{"formula": "oxygen interstitial near the heterointerface of an amorphous Al2O3 film on amorphous SiO2", "case": "0.5 Å into the amorphous Al2O3 from interface 2, bonded to 1 O + 1 Si at charge +1, bonded to 1 Al + 1 Si at charge -2", "xc": "r2SCAN meta-GGA", "remark": "one site in one model; the glass itself may hold the carrier; the defect moves or rebonds away from this site; the same calculation in HSE06 missed its lab check", "E_t − E_v (0/-1), a-Al2O3 [eV]": 0.78}
{"formula": "V_In centre in the near-interface region of Al2O3 on cation-terminated In0.5Ga0.5As(001)", "case": "6.4 Å into the In0.5Ga0.5As from interface 2, the lower cation-terminated (001) face of In0.5Ga0.5As against Al2O3, at a site bonded to 4 As", "xc": "HSE06 hybrid DFT", "remark": "one site in one model; one charge is only metastable; the defect moves or rebonds away from this site; this method missed its lab check", "E_t − E_v (+2/+1), a-Al2O3 [eV]": 1.61, "E_CBM(a-Al2O3) − ε(+2/+1) [eV]": 3.83, "Fermi level position above the In0.5Ga0.5As VBM where the stable charge state changes between +1 and 0 [eV]": 0.71, "trap level (+1/0) below E_C of In0.5Ga0.5As [eV]": -0.19, "E_t − E_v (+1/0), a-Al2O3 [eV]": 2.60, "E_CBM(a-Al2O3) − ε(+1/0) [eV]": 2.84}
{"formula": "V_O near the amorphous-Al2O3/ZnO(11-20) interface", "case": "0.5 Å into the ZnO from interface 1, at a site bonded to 1 Al + 3 Zn", "xc": "HSE06 hybrid DFT", "remark": "one site in one model; a metastable level; this method missed its lab check", "E_t − E_v (+1/0), a-Al2O3 [eV]": 1.65, "E_CBM(a-Al2O3) − ε(+1/0) [eV]": 3.78}